Task: estimate the GGA-PBEsol result for Mg2Y3Lu in C2.
Answer: average distance from Y to its 12 nearest neighbors 3.399 angstrom and average distance from Lu to its 12 nearest neighbors 3.394 angstrom

Q: What does GGA-PBEsol give for YScB4 in Immm?
A: The average distance from Y to its 12 nearest neighbors is 2.610 angstrom.